The reaction O-H* + BMe3 → O-BMe2* + CH4 (first ligand exchange) on α-cristobalite SiO2(101) with a single-silanol density of 4.9 nm⁻² (computational cell spanning 1.63 nm^2) was studied in RPBE//r²SCAN+rVV10 (remark: r2SCAN+rVV10 missed its lab check on barriers), where its activation energy from the adsorbed state equals 1.07 eV, its saddle-point energy relative to the reactant asymptote equals 1.30 eV, its activation barrier for the reverse reaction, starting from the adsorbed products equals 2.33 eV and its overall energy barrier including desorption (largest rise from any state to a subsequent one) equals 1.30 eV. Within ωB97M-V//r²SCAN+rVV10 with a CCSD(T) cluster correction, the reaction Si3H8(g) + H* → SiH3* + Si2H6(g) (exchange with a surface group; the molecule's Si atom gives one of its own H atoms to the leaving group, and takes the surface's) at a surface Si atom on H-terminated Si(110) (1.25 nm² simulation cell) (remark: not checked against measurements) is found to have an activation energy from the adsorbed state of 1.89 eV, a ΔETS with reactants at infinite separation as reference of 1.46 eV, an Ea,rev (from adsorbed products) of 1.92 eV and an overall energy barrier including desorption (largest rise from any state to a later one) of 1.94 eV.